[GGA-PBEsol] orthorhombic ordered MgZn0.5Cd0.5TiO4 (space group Imm2): cell volume per atom = 11.2 Å³/atom
[BEEF-vdW] rhombohedral Al3PO7 (space group R3m): average electron effective mass = 0.44 m0